Computed values

When a surface Mo atom (bonded to 10 Mo, and to O of the adsorbate; 0.1 Å above the adsorbate-free surface's top heavy atom) beside intact adsorbed COS on bare Mo(110) (coverage 0.89 per nm²) is calculated with RPBE ΔSCF on r²SCAN+rVV10 geometries (remark: its lab check passed, but had no case like this; partly dissociated, with a bond stretched by over 18%; at best metastable, as a reacted form is lower), the core-level Mo 3d5/2 binding energy (from the Fermi level, calibrated to one measured line) is 227.85 eV and the core-level Mo 3d5/2 binding-energy shift (relative to the substrate's own line) is -0.04 eV. We ran one-shot HSE06 on r²SCAN+rVV10 orbitals and geometries on a substrate-free HfO2 film 6 cation layers thick, cut parallel to the (101) plane of the tetragonal P42/nmc crystal (indexed on a 3.6 × 3.6 × 5.2 Å cell, with 2 H2O taken up on each face, doped with 2 Y for Hf and 1 O vacancy per 45 Å² cell, dopants in the outermost cation layer at the face with the lower vacuum level before doping) (remark: not checked against measurements; includes the doped film's leaving its phase) and found that its solution energy (taking up bixbyite Y2O3 and giving off monoclinic HfO2) is -0.774 eV per Y. When wurtzite-type AlN containing Zr at 6.25% of cation sites and charge-balancing cation vacancies at 2.08% of cation sites (film orientation (0001), biaxial strain -2%, one Al44Zr3N48 SQS, switching path: uniform, via layered hexagonal) is calculated with r²SCAN (remark: the same calculation in r2SCAN+rVV10 missed its lab check; real films switch at far lower fields), the intrinsic coercive field from the path's steepest slope (forward) is 38.6 MV/cm and the intrinsic coercive field from the path's steepest slope (backward) is 38.7 MV/cm. When a Ga-site vacancy close to the Al2SiO5/GaN(0001) interface (1.5 Å into the GaN from interface 2 (N-face (000-1) GaN against Al2SiO5), site bonded to 4 N) is calculated with HSE06 (remark: one site in one model; the defect moves or rebonds away from this site; includes a wider rearrangement of the stack; not converged with the cell's size; this method missed its lab check), the transition level above valence band of GaN (+4/+3) is 0.55 eV, the transition level below conduction band of GaN (+4/+3) is 2.66 eV, the transition level above valence band of amorphous Al2SiO5 (+4/+3) is 1.50 eV, the transition level below conduction band of amorphous Al2SiO5 (+4/+3) is 4.22 eV, the transition level above valence band of GaN (+3/+2) is 1.37 eV and the transition level below conduction band of GaN (+3/+2) is 1.84 eV.